Calculated properties

At the rVV10 level, monoclinic Hg$_2$At$_3$Br (Cm, no. 8) shows an incompressibility of 14 GPa. According to DFT (PBEsol), orthorhombic HfSi$_2$C$_3$ (Imm2, no. 44) has an incompressibility of 190 GPa. At the hybrid DFT (HSE06) level, trigonal BaOs$_2$O$_6$ (P-31m, no. 162) shows an incompressibility of 103 GPa. According to hybrid DFT (HSE06), tetragonal ordered TiTa$_{0.5}$Nb$_{0.5}$Ge$_2$As$_2$ (I4mm, no. 107) has an incompressibility of 145 GPa. According to SevenNet-0 (machine-learned potential), tetragonal Sc$_4$HfTaCo$_6$ (I4/mmm, no. 139) has an incompressibility of 130 GPa. According to SevenNet-0+D3(BJ) (machine-learned potential), monoclinic Ta$_2$NbSe$_6$H$_3$ (Cm, no. 8) has an incompressibility of 73 GPa. According to DFT (PBEsol), orthorhombic HfPdSi (Pnma, no. 62) has an incompressibility of 186 GPa. According to hybrid DFT (HSE06), tetragonal CaRuN (P4$_2$/mmc, no. 131) has an incompressibility of 132 GPa.